## SnMg2Sr (P4/nmm, tetragonal)
r²SCAN results
interband ε2 (0.5 eV): 11
interband ε2 (0.75 eV): 10
interband ε2 (1 eV): 9.4
interband ε2 (1.25 eV): 19
interband ε2 (1.5 eV): 15
interband ε2 (2 eV): 30

## GaCoTi (P-62m, hexagonal)
r²SCAN results
interband ε2 (0.5 eV): 23
interband ε2 (0.75 eV): 21
interband ε2 (1 eV): 23
interband ε2 (1.25 eV): 26
interband ε2 (1.5 eV): 28
interband ε2 (2 eV): 32

## Ti2IrSe6 (C2/m)
r2SCAN+rVV10 results
interband ε2 (0.5 eV): 5.2
interband ε2 (0.75 eV): 8.2
interband ε2 (1 eV): 12
interband ε2 (1.25 eV): 12
interband ε2 (1.5 eV): 9.2
interband ε2 (2 eV): 8.1

## La3YPt8 (R3m)
r²SCAN results
interband ε2 (3 eV): 18
interband ε2 (5 eV): 9.1

## PtCdPb2O6 (Cmmm, orthorhombic)
r²SCAN results
interband ε2 (0.5 eV): 4.6
interband ε2 (0.75 eV): 6.1
interband ε2 (1 eV): 5.0
interband ε2 (1.25 eV): 4.9
interband ε2 (1.5 eV): 4.2
interband ε2 (2 eV): 4.1

## MoNi2Rh (Pmm2)
r²SCAN results
interband ε2 (0.5 eV): 84
interband ε2 (0.75 eV): 73
interband ε2 (1 eV): 57
interband ε2 (1.25 eV): 45
interband ε2 (1.5 eV): 47
interband ε2 (2 eV): 45

## AlGaAu3 (Pmmn, orthorhombic)
r²SCAN results
interband ε2 (3 eV): 11
interband ε2 (5 eV): 4.5

## Rh5NbSc2B2 (P4/mbm, tetragonal)
r²SCAN results
interband ε2 (0.5 eV): 37
interband ε2 (0.75 eV): 31
interband ε2 (1 eV): 29
interband ε2 (1.25 eV): 23
interband ε2 (1.5 eV): 21
interband ε2 (2 eV): 22

## CuIr3Ca2Ge4 (P-4m2, tetragonal)
r²SCAN results
interband ε2 (0.5 eV): 82
interband ε2 (0.75 eV): 57
interband ε2 (1 eV): 45
interband ε2 (1.25 eV): 36
interband ε2 (1.5 eV): 24
interband ε2 (2 eV): 9.1

## AgSnTeSe4 (Imma)
r2SCAN+rVV10 results
interband ε2 (0.5 eV): 11
interband ε2 (0.75 eV): 10
interband ε2 (1 eV): 4.1
interband ε2 (1.25 eV): 8.3
interband ε2 (1.5 eV): 8.2
interband ε2 (2 eV): 14

## Zr6CuGa2 (P-62m)
r²SCAN results
interband ε2 (0.5 eV): 49
interband ε2 (0.75 eV): 34
interband ε2 (1 eV): 19
interband ε2 (1.25 eV): 19
interband ε2 (1.5 eV): 27
interband ε2 (2 eV): 22

## Al3Zr4C6 (P63/mmc, hexagonal)
r²SCAN results
interband ε2 (3 eV): 7.5
interband ε2 (5 eV): 9.0